Task: estimate the r²SCAN result for ZnSnP₂ in P-4m2 (+2% biaxial strain in (001), no Poisson relaxation).
Answer: E_strained − E_unstrained 9.074 meV per atom and mean in-plane stress (negative in compression) 3.174 GPa